Q: What does hybrid DFT (HSE06) give for a (110)-oriented film of Ti2MoAl (~14 Å thick, outermost Ti replaced by W)?
A: The work function φ is 5.1 eV.

Task: estimate the rVV10 result for a free-standing 2D crystal of monoclinic TiSbSe4 (#12) (2L).
Answer: work function φ 5.8 eV

Q: What does N12 give for a (110)-oriented surface of monoclinic Ba2Sr8Mg (#12) (18.2-Å-thick slab)?
A: The work function φ is 2.2 eV.

Q: What does WC give for the (110) surface of MoCr (Fd-3m) (8.5 Å film)?
A: The work function φ is 4.5 eV.

Q: What does DFT (r2SCAN) give for the (010) surface of NbRu2NiAl2 (Amm2) (4.2 Å film)?
A: The work function φ is 4.6 eV.

Q: What does DFT (PBEsol) give for a (0001)-oriented surface of hexagonal Cu3Si (#194) (10.2-Å-thick slab)?
A: The work function φ is 5.0 eV.

Task: estimate the DFT (PBEsol) result for a (11-20)-oriented surface of rhombohedral LaPdAuIn (#160) (4.7-Å-thick slab).
Answer: work function φ 3.0 eV

Q: What does hybrid DFT (HSE06) give for a (101)-oriented surface of tetragonal RuNi2Al3 (#123) (11.2-Å-thick slab)?
A: The work function φ is 4.5 eV.

Task: estimate the rev-vdW-DF2 result for a sheet of Pd5SnSe2 (I4/mmm) (2 layers).
Answer: work function φ 4.8 eV

Task: estimate the WC result for a (001)-oriented surface of tetragonal BaPd4Ge4 (#87) (9.5-Å-thick slab).
Answer: work function φ 4.6 eV

Task: estimate the hybrid DFT (HSE06) result for the (11-20) surface of Y2Cu6Al (P-3m1) (10.7 Å film).
Answer: work function φ 4.1 eV

Q: What does r²SCAN+SOC give for the (001) surface of IrPt (I41/amd) (7.8 Å film)?
A: The work function φ is 5.7 eV.